compound & symmetry & case & theory & remark & result \\
\hline
splitting of CHCHC* into CHC* and CH* on the (111) face of rhodium with preadsorbed oxygen at 7.9 × 10¹⁴ cm⁻² & - & surface cell area 1.01 nm² & rev-vdW-DF2 & the layer rearranges into a higher form than its reference, and a lower one may exist; the search may have missed a lower arrangement of the layer & C-C distance in the transition state (breaking bond) 2.04 Å; magnitude of the transition state's imaginary frequency (rigid slab) 457 cm-1; net Bader charge on the adsorbate in the transition state -0.43 e; zero-point correction to the forward barrier -0.11 eV \\
Cu & Fm-3m & Li on Cu's site at the intrinsic stacking fault on (111) & r2SCAN & not checked against measurements & segregation energy (on the site nearest the fault plane, negative if bound) -0.020 eV \\
unmodified TiN (100) surface & - & ordered monolayer of the carboxylic acid C3H6O2 (R-COOH → RCOO* + ½ H2, R = ethyl), 1-molecule cell, 3.74 molecules/nm² & optB88-vdW on rev-vdW-DF2 geometries & not checked against measurements; noisy by about 0.05 eV & work function of the uncoated surface 3.20 eV \\
methylated amorphous SiO2 (a model of SiOCH), with 2.8 Si-CH3 and 1.4 OH per nm², carrying the product of O-H* + RuCpEt(CO)2 → O-RuEt(CO)2* + CpH & - & reaction RuEt(CO)2* + H2 → RuH(CO)2* + C2H6, 1.45 nm² cell & r2SCAN+rVV10 & one patch of a glass that a learned potential made; the slab may have a lower form & H-C distance at the transition state (a bond that the reaction forms) 2.21 Å; Ru-H distance at the transition state (a bond that the reaction forms) 1.59 Å; H-H distance at the transition state (a bond that the reaction breaks) 1.34 Å; Ru-C distance at the transition state (a bond that the reaction breaks) 2.12 Å; lower bound on the transition state's imaginary frequency 376 cm-1; zero-point correction to the transition-state energy (relative to the separated reactants) 0.11 eV \\
OH-terminated m-ZrO₂(-111) (4.5 bridging OH nm⁻²) & - & surface Zr atom (bonded to 6 O, and to N of the adsorbate; 1.2 Å below the adsorbate-free surface's top heavy atom) beside the adsorbed product of the step O-Zr(NEtMe)3* + H2O → O-Zr(NEtMe)2(OH)* + HNEtMe (earlier: Zr(NEtMe)4 binds at O-H and loses NEtMe as HNEtMe), surface concentration Γ = 0.75 nm⁻² & HSE06 ΔSCF on r2SCAN+rVV10 geometries & its lab check passed, but had no case like this; the product may have lower forms; less sure for a transition metal in a compound & core-level Zr 3d5/2 binding-energy shift (relative to the substrate's own line) 0.21 eV \\
first intermediate in the aqueous cleavage of the Si-O bond of SiF3-OSiH3 (a cluster model of SiO2) by water & - & 3 further explicit waters, in pure water, associative path; at this point: adduct & ωB97M-V/SMD//B3LYP-D4 & - & Si-O Wiberg bond order (bond to the leaving group) 0.70; intrinsic atomic orbital charge on the central Si 2.03 e; intrinsic atomic orbital charge on the leaving O -1.03 e \\
hydroxylated monoclinic HfO2(-111), with 2.3 terminal OH and 2.3 bridging OH per nm² & - & band of the bend of OH bonded to two Hf (the highest in wavenumber of 5 such; one mode per cell) at the reacting site after the step O-H* + HfCl4 → O-HfCl3* + HCl, 1.3 nm² cell & r2SCAN+rVV10 & such values missed their lab check in r2SCAN+rVV10; the product may have lower forms & harmonic wavenumber 1093 cm-1; harmonic wavenumber with D in place of H 792 cm-1 \\
HfZrO4 & Pc & vacancy of Zr, net spin 1 μB at charge -1 and 0 μB at charge -2 & DD-r2SCAN & - & mass-weighted displacement ΔQ between the charge states (-1/-2) 2.81 amu^½ Å; largest displacement of an atom between the charge states (-1/-2) 0.26 Å \\
amorphous Al2O3 with 7.2 OH per nm² & - & MoO2Cl2 adsorbed on a full inhibitor layer of bis(dimethylamino)dimethylsilane (bound by SiMe2(NMe2)2 + H* → SiC4H12N* + C2H7N; 1.8 per nm²), 1.11 nm² cell & HSE06-D3(BJ)//r2SCAN+rVV10 & not checked against measurements; includes a rearrangement of the surface; one patch of a glass that a learned potential made; the slab has a lower form & molecular adsorption energy (negative if bound) -1.65 eV \\
amorphous In-Ga-Zn oxide (In:Ga:Zn = 2:1:3) & - & In atom (neighbours O at 2.11, 2.12, 2.13, 2.13, 2.33 and 2.35 Å; nearest metal Ga at 3.06 Å; 3.94 Å from the defect) at interstitial H (charge 0; as H on metal; nearest metals Zn at 1.6 Å, Zn at 1.7 Å, Zn at 1.9 Å, Zn at 3.2 Å and Zn at 3.2 Å) & LAK on r2SCAN geometries & a learned potential made the glass; the structure isn't a minimum in HSE06; this form is never the stable one in HSE06 & net s spin on the atom (in its PAW sphere) -0.003 electrons; net p spin on the atom (in its PAW sphere) 0.000 electrons; net d spin on the atom (in its PAW sphere) 0.004 electrons \\
the reaction SiFI* → SiF* + I* on Ni-terminated δ-Ni2Si(100) (axes b < a < c) & - & - & rev-vdW-DF2 & the saddle is mainly another motion than the bond's breaking & Si-I distance in the transition state (breaking bond) 3.80 Å; magnitude of the transition state's imaginary frequency (rigid slab) 38 cm-1; net Bader charge on the adsorbate in the transition state 0.17 e; zero-point correction to the forward barrier 0.00 eV \\
polar orthorhombic (Pca21) ZrO2 with Al on 6.25% of the cation sites, Ce on 3.12% of the cation sites and compensating vacancies on 1.56% of the O sites & - & stress-free, one quasi-random Zr29Al2CeO63 cell, lowest unconstrained path found for polarization reversal in 32 formula units & HSE06 on r2SCAN+rVV10 geometries & not checked against measurements & switching barrier 12.3 meV per formula unit \\